Computed values

The (111) surface of LiTaNb2N4 (Pnnm) was studied in DFT (r2SCAN), where its surface energy γ equals 2.37 J/m^2.
Within DFT (r2SCAN), the (10-10) face of δ-molybdenum mononitride (P63mc) is found to have a surface energy γ of 2.30 J/m^2.
The (01-13) face of Ti3MoMn6Al2 (P3m1) was studied in DFT (r2SCAN), where its surface energy γ equals 2.09 J/m^2.
The (031) surface of Ti3Mo13 (Amm2) was studied in DFT (r2SCAN), where its surface energy γ equals 3.20 J/m^2.
The (100) face of Rb2SiP2 (Ibam) was studied in DFT (r2SCAN), where its surface energy γ equals 0.24 J/m^2.
Within r2SCAN+rVV10, the (102) surface of KTlHg2Te4 (I-42m) (remark: perhaps lowered by a distortion) is found to have a surface energy γ of 0.16 J/m^2.
Within DFT (PBEsol), the (311) face of L21 Fe2CrGa is found to have a surface energy γ of 2.53 J/m^2.
Within DFT (r2SCAN), the (112) surface of AgScS2 (I41md) is found to have a surface energy γ of 0.53 J/m^2.
The (110) face of CeReRuB6 (Imm2) was studied in DFT (r2SCAN), where its surface energy γ equals 1.98 J/m^2.
Within DFT (r2SCAN), the (130) face of Fe7Al (C2/m) is found to have a surface energy γ of 2.54 J/m^2.
The (331) face of nickel disilicide (Fm-3m) (ISPIN = 1) was studied in DFT (r2SCAN), where its surface energy γ equals 1.24 J/m^2.
Within r2SCAN+rVV10, the (010) surface of ZrSiTe4 (Cmc21) is found to have a surface energy γ of 0.19 J/m^2.
The (11-22) surface of VCrCo2Si2 (P-62m) was studied in DFT (r2SCAN), where its surface energy γ equals 2.24 J/m^2.
Within DFT (r2SCAN), the (201) surface of YRhSb (Pnma) is found to have a surface energy γ of 1.20 J/m^2.
The (210) face of dihafnium silicide (Pnma) was studied in DFT (r2SCAN), where its surface energy γ equals 1.86 J/m^2.
Within DFT (r2SCAN), the (01-12) face of Mn2Fe2Co (R3m) is found to have a surface energy γ of 2.11 J/m^2.
The (221) face of LiCdIn3Bi4 (P-43m) was studied in r2SCAN+rVV10, where its surface energy γ equals 0.51 J/m^2.
Within DFT (r2SCAN), the (20-21) face of TcRu3 (P63/mmc) is found to have a surface energy γ of 3.19 J/m^2.
Within DFT (r2SCAN), the (201) face of technetium(IV) oxide (P42/mnm) is found to have a surface energy γ of 1.94 J/m^2.
The (20-1) face of Ca2TiReO6 (P21/c) was studied in DFT (r2SCAN), where its surface energy γ equals 1.51 J/m^2.
The (110) face of Co2Be (I4/mcm) was studied in DFT (r2SCAN), where its surface energy γ equals 2.75 J/m^2.
Within DFT (PBEsol), the (211) face of VFe (I4/mcm) (remark: perhaps lowered by a distortion) is found to have a surface energy γ of 2.62 J/m^2.
The (10-1) face of Sr4Ca4Ti3Ge5O24 (P1) was studied in DFT (r2SCAN), where its surface energy γ equals 1.29 J/m^2.
Within DFT (r2SCAN), the (1-12) face of SrLa3Y3HfO12 (P1) is found to have a surface energy γ of 1.24 J/m^2.